Task: estimate the LDA result for TiMoS4 [P-6m2] (remark: without LO-TO splitting).
Answer: maximum zone-center phonon frequency (no LO-TO splitting) 449 cm⁻¹

Q: What does LDA give for a 2D form of BSb (biaxially strained in plane by -1%) (remark: without LO-TO splitting)?
A: The maximum zone-center phonon frequency (no LO-TO splitting) is 763 cm⁻¹.